{"formula": "siloxane-terminated α-quartz SiO₂(0001), bare", "case": "etch step (*O)3SiF + H2O(g) → (*O)2SiF(OH) + *OH (H2O breaking the Si-O back bond; once the site has reacted with 1 HF), supercell cross-section 1.44 nm²", "xc": "rev-vdW-DF2//r²SCAN+rVV10", "remark": "not checked against measurements", "adsorption energy before reaction (negative if bound) [eV]": -0.26, "reaction energy (from the separated reactants to the product) [eV]": 0.08, "reaction energy (from the separated reactants to the product, at the best site found) [eV]": -0.01}
{"formula": "the gas-phase dissociative ionization e⁻ + TiCl3(hmds) → TiCl2(hmds)⁺ (rearranged) + Cl + 2 e⁻", "case": "hmds: bis(trimethylsilyl)amido", "xc": "PBE0-D3(BJ)//ωB97X-D3(BJ)", "remark": "not checked against measurements", "thermochemical threshold energy at 0 K [eV]": 10.40}
{"formula": "wurtzite Al₀.₆₇Sc₀.₃₃N(0001) film sandwiched between two Mo(110) electrodes under short-circuit boundary conditions", "case": "8 cation planes thick, ordered alloy with zigzag chains of the rarer cation, bcc Mo strained to fit the film, abrupt single-domain model, with Pt in place of the metal of the electrode's first plane at its top interface, polarized toward the top interface", "xc": "r²SCAN+rVV10", "remark": "the same calculation in HSE06 missed its lab check; an electrode reconstructed", "electron barrier (interface that the polarization points away from) [eV]": 1.03, "electron barrier (interface that the polarization points toward) [eV]": 1.61, "hole barrier (interface that the polarization points away from) [eV]": 2.32, "hole barrier (interface that the polarization points toward) [eV]": 1.75}
{"formula": "amorphous InGaZnO_x (In/Ga/Zn molar ratio 10/1/1)", "case": "In atom (bonded to 5 O; 3.17 Å from the defect) at an O vacancy (charge +2; the missing O was bonded to 2 In and 1 Zn; nearest metals Zn at 1.9 Å, In at 2.2 Å, In at 2.3 Å, In at 3.2 Å and In at 3.5 Å)", "xc": "HSE06 on r²SCAN geometries", "remark": "such values missed their lab check, which had only other elements; a learned potential made the glass", "quadrupole coupling C_Q of ¹¹⁵In [MHz]": 191}
{"formula": "monoclinic zirconium dioxide", "sg": "P2₁/c, monoclinic", "case": "germanium at the zirconium position neighboring silicon at the zirconium position, charge -1, spin 1/2, about C1 symmetry, nucleus: O with 1 Ge at 1.87 Å and 2 Zr at 2.09 to 2.13 Å, 1.87 Å from the atom with the most spin", "xc": "r²SCAN on HSE06 geometries", "remark": "this charge is never the stable one", "quadrupole coupling eQVzz/h of ¹⁷O [MHz]": -2.78, "net spin on the atom (in its Voronoi cell) [electrons]": 0.055}
{"formula": "gaseous SbOF3", "case": "name: trifluorooxoantimony", "xc": "G0W0@ωB97X-D3(BJ)//ωB97X-D3(BJ)", "remark": "not checked against measurements", "binding energy of occupied level 8 (counted from the highest, with levels of like energy grouped) [eV]": 29.6, "binding energy of occupied level 9 (counted from the highest, with levels of like energy grouped) [eV]": 38.1}
{"formula": "alpha-Al2O3", "sg": "R-3c", "case": "Mg on Al's site next to Zr on Al's site, charge +1, spin 1/2, about C1 symmetry, nucleus: Al with 6 O at 1.85 to 1.96 Å, 1.94 Å from the atom with the most spin", "xc": "DD-PBE0 on HSE06 geometries", "quadrupole coupling eQVzz/h of ²⁷Al [MHz]": 4.35, "net spin on the atom (in its Voronoi cell) [electrons]": -0.005}
{"formula": "sinoite (disilicon dinitride oxide)", "case": "aluminum at the silicon position neighboring aluminum at the silicon position, most stable geometry for each charge state", "xc": "r2SCAN", "remark": "not checked against measurements", "relaxation volume (charge 0) [Å³]": 13.8}